{"formula": "AuPd2Si4", "sg": "R-3m", "xc": "r²SCAN+SOC", "theoretical bandgap energy [eV]": 0.00}
{"formula": "CaO9Sn4", "sg": "C2", "xc": "GGA-PBEsol", "theoretical bandgap energy [eV]": 1.81}